Calculated properties

crystal & system & theory & remark & result \\
\hline
Pd at the Ta-terminated Cu(111)/B1-TaN(111) coincidence interface & solute coverage 1 atom per 0.72 nm², 13:9 coincidence cell, 13.9° rotation, TaN strained -2.3% and -2.3% & PBEsol & not checked against measurements; an idealized interface, with no sites tried inside the TaN; the partner has distorted & segregation energy from a substitutional site in bulk Cu (negative if bound) (most stable site) -0.12 eV \\
Bi at the Σ9 (111)/(-1-15) asymmetric [1-10] tilt boundary of an fcc Cu bicrystal & solute swapped for a Cu atom 0.7 Å from the plane of the boundary, one per 1.00 nm² of boundary area & r²SCAN & this method missed its lab check & segregation energy from a substitutional site in bulk Cu (negative if bound) -0.62 eV \\